With DFT (PBE), we obtain for the (010) surface of BiSeCl (Pnma) (8.3 Å film) a mean distance to the nearest neighbour of 2.663 Å, a distance between the film's outermost nuclei of 6.498 Å and a shortest distance between two atoms of 2.611 Å. With DFT (PBE), we obtain for a neutral Ga vacancy (site 1 of 2) in Ga2AlSb3 (P3m1) (24-atom cell, from the pure elements) a formation energy of 2.0 eV. With DFT (LDA), we obtain for a P-for-S substitution (site 3 of 4) in ZnCu5S4Te2 (P3m1) (25% P-doped) a density of states within about 0.4 eV of the Fermi level of 0.442 states/eV per atom. Calculations on the PdPtGeSi(100) surface (Pmn2_1) (t_film = 7.2 Å) with DFT (r2SCAN) yield a work function of 4.7 eV. Calculations on a sheet of NbMoS4 (Cm) (1 layer) with revPBE (remark: doubtful: it includes the strain energy of another functional's geometry) yield a formation energy of -0.9 eV/atom. Calculations on a (110)-oriented surface of thorite (ThSiO4) (t_film = 7.6 Å) with DFT (r2SCAN) yield a computed smallest direct gap of 4.618 eV. With DFT (PBEsol), we obtain for the AlIn2NSb2(100) surface (I-4m2) (t_film = 6.2 Å) a surface energy of 0.5 J/m2. With DFT (PBEsol), we obtain for a neutral Rb vacancy defect in rubidium manganese antimonide (RbMnSb) (P4/nmm) (-1.5% biaxial strain in the (001) plane of the ordered structure, 24-atom supercell) (remark: doubtful) a net spin moment of the cell of 0.002 μB and a largest spin moment on one atom of 3.708 μB. Calculations on a (11-20)-oriented surface of cadmium zinc sulfide (Cd2ZnS3) (P3m1) (t_film = 6.1 Å) with DFT (PBEsol) (remark: doubtful: it includes the strain energy of another functional's geometry) yield a surface energy of 0.4 J/m2. With DFT (LDA), we obtain for a thin (111)-oriented layer of Co (~8 Å thick) a density of states within about 0.2 eV of the Fermi level of 0.890 states/eV per atom, a spin polarisation near the Fermi level of -63.28 % and a largest spin moment on one atom of 1.725 μB. With DFT (PBEsol), we obtain for B substituting for C (site 2 of 3) in Zr4VC5 (R-3m) (6.67% B) a density of states within about 0.4 eV of the Fermi level of 0.325 states/eV per atom. With DFT (PBEsol), we obtain for a (001)-oriented surface of rammelsbergite (NiAs2) (Pnnm) (t_film = 8.9 Å) a density of states within about 0.2 eV of the Fermi level of 0.489 states/eV per atom. Experiment gives AlN (P63mc) an electron affinity of 1.9 eV. With DFT (PBE), we obtain for the wurtzite AlN(10-10) surface (P6_3mc) (t_film = 10.8 Å) an electron affinity of 3.0 eV. Calculations on a (11-20)-oriented surface of Mg-Cu compound MgCu3 (R-3m) (t_film = 5.4 Å) with DFT (PBEsol) yield a mean distance to the nearest neighbour of 2.471 Å, a distance between the film's outermost nuclei of 4.898 Å and a shortest distance between two atoms of 2.400 Å. Calculations on a (11-20)-oriented surface of potassium indium sulfide (KInS2) (R-3m) (t_film = 7.9 Å) with DFT (r2SCAN) yield a mean distance to the nearest neighbour of 2.679 Å, a distance between the film's outermost nuclei of 7.201 Å and a shortest distance between two atoms of 2.488 Å. With DFT (PBEsol), we obtain for the TiZrGeSi3(100) surface (C2) (t_film = 8.7 Å) a surface energy of 1.7 J/m2. Calculations on the (110) surface of Mg4ZnO5 (I4/mmm) (8.5 Å film) with revPBE+D3(BJ) (remark: doubtful: it includes the strain energy of another functional's geometry) yield a surface energy of 1.6 J/m2. With DFT (PBEsol), we obtain for a S-for-N substitution in molybdenum nitride (MoN) (P6_3/mmc) (substituted fraction x = 1/16) a substitution energy of 2.0 eV. Calculations on a thin (001)-oriented layer of magnesium sulfide (MgS) (t ≈ 10 Å, outermost Mg atoms replaced with Sr) with DFT (PBEsol) yield a mean distance to the nearest neighbour of 2.600 Å and a distance from a replaced site to the nearest atom of the rest of the film of 2.606 Å. With DFT (PBE), we obtain for SnSi2O6 (C2) a lattice constant a of 9.356 Å, a lattice constant b of 4.961 Å, a lattice constant c of 5.762 Å, a density of 3.364 g/cm³, a mean distance to the nearest neighbour of 1.676 Å and a β of the conventional cell of 90.66 °. With DFT (PBEsol), we obtain for a La-for-Ca substitution in calcium palladium fluoride (CaPdF6) (R-3) (substituted fraction x = 1/4) (remark: doubtful) a lattice constant a of 5.251 Å and a change in volume per atom of 2.724 %. With DFT (PBE), we obtain for the (110) surface of InTiF4 (P-43m) (7.2 Å film) an ionization energy of 3.1 eV. With DFT (PBE), we obtain for a thin (10-10)-oriented layer of zirconium nitride (ZrN) (t ≈ 8 Å, outermost Zr atoms replaced with Hf) a mean distance to the nearest neighbour of 2.234 Å, a height between the outermost atoms of 6.859 Å and a distance from a replaced site to the nearest atom of the rest of the film of 2.189 Å. Calculations on a Sb-for-Si substitution (site 4 of 4) in zirconium titanium silicide (ZrTiSi4) (Amm2) (substituted fraction x = 1/20) with DFT (PBEsol) yield a substitution energy of 1.2 eV.